Calculated properties

tetragonal intermetallic Mg2Rh (space group I4/mmm) by the learned potential PET-MAD, at DFT's structures -> E_f (MLIP) -0.433 eV/atom
cubic intermetallic Li2PdGa (space group F-43m) by the learned potential PET-MAD (at r2SCAN+rVV10's structures) -> E_f (MLIP) -0.545 eV/atom, MLIP pressure at the DFT cell 0.8 GPa
tetragonal ditantalum silicide (Ta2Si) (space group I4/mcm) by the learned potential PET-MAD (at r2SCAN's structures) -> E_f (MLIP) -0.616 eV/atom, ML-potential energy above hull E_hull (own composition excluded from the hull) -16 meV per atom, MLIP pressure at the DFT cell 0.0 GPa; vs observed: formation enthalpy = -125.5 kJ/mol (298 K)
BaSn (space group Cmcm) by the learned potential PET-MAD (at r2SCAN's structures) -> E_f (MLIP) -0.868 eV/atom, ML-potential energy above hull E_hull (own composition excluded from the hull) -66 meV per atom, MLIP pressure at the DFT cell -0.2 GPa
hexagonal titanium chromium arsenide (TiCrAs) (space group P-62m) by the learned potential PET-OMATPES (at r2SCAN's structures) -> E_f (MLIP) -0.741 eV/atom, ML-potential energy above hull E_hull (own composition excluded from the hull) -41 meV per atom, MLIP pressure at the DFT cell -0.6 GPa